Calculated properties

glassy B–N (60 at.% B and 40 at.% N, density 2.316 g/cm³) by r²SCAN+rVV10 (remark: a learned potential made the glass) => glass-limit thermal conductivity at 300 K from Cahill's formula 1.8 W m⁻¹ K⁻¹, high-temperature k_min from the Cahill model 3.1 W m⁻¹ K⁻¹, longitudinal sound velocity vl 11.1 km s⁻¹, vT 6.30 km s⁻¹
glassy N-Si-H (41.5 at.% Si and 5 at.% H, balance N, density 2.8 g/cm³) by r²SCAN+rVV10 (remark: a learned potential made the glass) => isochoric specific heat capacity from harmonic phonons at 100 K 0.162 kJ/(kg K), isochoric specific heat capacity from harmonic phonons at 150 K 0.320 kJ/(kg K), isochoric specific heat capacity from harmonic phonons at 200 K 0.472 kJ/(kg K), isochoric specific heat capacity from harmonic phonons at 250 K 0.606 kJ/(kg K), isochoric specific heat capacity from harmonic phonons at 300 K 0.718 kJ/(kg K), isochoric specific heat capacity from harmonic phonons at 400 K 0.885 kJ/(kg K)